First-principles data

1. ordered Zr0.25Ti0.75O2 (Cm, no. 8), under 5 GPa: DFT (PBE) lattice parameter a 12.42 Å, unit-cell parameter b 3.788 Å, c-axis lattice parameter 6.670 Å, D_calc 4.003 g/cm3, average nearest-neighbor distance ⟨dNN⟩ 1.871 Å, shortest O–neighbor distance in the first coordination shell 1.764 Å